Calculated properties

crystal & space group & system & theory & remark & result \\
\hline
ordered Mg$_{0.5}$Cd$_{0.5}$Te & P-4m2, No. 115 & - & G0W0 with spin-orbit coupling & - & calculated electronic band gap 2.53 eV \\
SnNi$_{6}$W & Pmmn, No. 59 & - & DFT-r2SCAN & - & shear modulus of elasticity 86 GPa; Young's modulus 229 GPa \\
WMoO6 & P-43m & - & DFT-HSE06 & - & net magnetization 0.00 μB per atom \\
SnFe$_{4}$Ti$_{2}$Si & P4/mmm, No. 123 & (312) slab & DFT-r2SCAN & may be polar & γ$_{surf}$ 2.20 J m⁻² \\
Ba3PtN & Cmcm & (130) surface & DFT-r2SCAN & perhaps lowered by a distortion & γ$_{surf}$ 0.28 J m⁻² \\
Sn$_{2}$MnO$_{5}$ & Cmcm, No. 63 & - & DFT-HSE06 & - & calculated E$_{g}$ (direct) 1.56 eV; density 5.77 g/cc; formation energy with respect to competing phases 48 meV atom⁻¹ \\
CuAlP2Se6 & R3 & interstitial H & the study of a defect (r²SCAN+rVV10, against HSE06's band edges) & - & E$_{f}$(defect) at E$_{F}$ = (E$_{V}$ + E$_{C}$)/2 for the most favorable chemical potentials 1.47 eV \\
GdW$_{3}$N$_{72}$ & P3, No. 143 & - & r²SCAN+rVV10 & the magnetic order is undecided & net magnetization 0.13 μB per atom \\